Simulation summary

formula  symmetry  case  theory  remark  result
NaKRbAs  P63mc  in the unit cell of RbKNaSb  PBEsol  -  reflectance R at λ = 589 nm 34.05 %; index of refraction n for 589 nm light 1.954; Im(ñ) at 589 nm 1.768; index of refraction n for 193 nm light 0.946; Im(ñ) at 193 nm 0.857
CuAg4Ir3  P2/m  -  r2SCAN  -  reflectance R at λ = 589 nm 67.49 %; index of refraction n for 589 nm light 2.315; Im(ñ) at 589 nm 4.183; index of refraction n for 193 nm light 1.230; Im(ñ) at 193 nm 1.596
Ga2In2PSb3  P4mm  -  PBEsol  doubtful: the cells may differ in a second way, such as a distortion that only some of them made, so their differences needn't come from the stated change  reflectance R at λ = 589 nm 69.20 %; index of refraction n for 589 nm light 2.908; Im(ñ) at 589 nm 4.742; index of refraction n for 193 nm light 0.631; Im(ñ) at 193 nm 2.248
NbZrCN  Pmma  -  LAK  -  reflectance R at λ = 589 nm 41.47 %; index of refraction n for 589 nm light 2.287; Im(ñ) at 589 nm 2.197; index of refraction n for 193 nm light 2.305; Im(ñ) at 193 nm 2.260
SrMoO3  I4/mcm  -  PBEsol  -  reflectance R at λ = 589 nm 84.46 %; index of refraction n for 589 nm light 0.130; Im(ñ) at 589 nm 1.435; index of refraction n for 193 nm light 1.982; Im(ñ) at 193 nm 0.793
AlTlPAs  I41md  -  r2SCAN  -  reflectance R at λ = 589 nm 57.40 %; index of refraction n for 589 nm light 3.050; Im(ñ) at 589 nm 3.498; index of refraction n for 193 nm light 1.350; Im(ñ) at 193 nm 2.267
Mg4CoPd2Ag  R-3m  -  r2SCAN  not the ground state  reflectance R at λ = 589 nm 74.06 %; index of refraction n for 589 nm light 1.199; Im(ñ) at 589 nm 3.696; index of refraction n for 193 nm light 0.924; Im(ñ) at 193 nm 1.403
Sc2C  P-3m1  at 8 GPa  PBEsol  -  reflectance R at λ = 589 nm 37.15 %; index of refraction n for 589 nm light 2.493; Im(ñ) at 589 nm 1.915; index of refraction n for 193 nm light 1.859; Im(ñ) at 193 nm 1.605
Pt2RuTiSi5  P3m1  -  r2SCAN  -  reflectance R at λ = 589 nm 41.54 %; index of refraction n for 589 nm light 3.130; Im(ñ) at 589 nm 2.088; Im(ñ) at 193 nm 2.485
TaTi4Ge5  P4/mmm  -  SCAN  -  reflectance R at λ = 589 nm 64.65 %; index of refraction n for 589 nm light 2.802; Im(ñ) at 589 nm 4.154; Im(ñ) at 193 nm 2.803
Zn5Au  Cmmm  -  PBEsol  -  reflectance R at λ = 589 nm 85.05 %; index of refraction n for 589 nm light 1.293; Im(ñ) at 589 nm 5.416; Im(ñ) at 193 nm 1.851
Cu7Si2  P-3m1  under 12 GPa  r2SCAN  -  reflectance R at λ = 589 nm 42.09 %; index of refraction n for 589 nm light 1.583; Im(ñ) at 589 nm 2.065; index of refraction n for 193 nm light 1.692; Im(ñ) at 193 nm 1.905
Hg3BeSTe3  Pmm2  -  r2SCAN  -  reflectance R at λ = 589 nm 37.98 %; index of refraction n for 589 nm light 3.685; Im(ñ) at 589 nm 1.347; index of refraction n for 193 nm light 1.706; Im(ñ) at 193 nm 2.261
Au8WNb  P4/m  -  PBEsol  -  reflectance R at λ = 589 nm 51.40 %; Im(ñ) at 589 nm 2.870
Al5CoIr4  P4/mmm  (001)-plane biaxial strain: +2.4%  r2SCAN  -  reflectance R at λ = 589 nm 49.30 %; index of refraction n for 589 nm light 2.794; Im(ñ) at 589 nm 2.766; index of refraction n for 193 nm light 2.474; Im(ñ) at 193 nm 1.360
CdCa3S4  Pmmm  -  G0W0+BSE  -  reflectance R at λ = 589 nm 18.35 %; index of refraction n for 589 nm light 2.499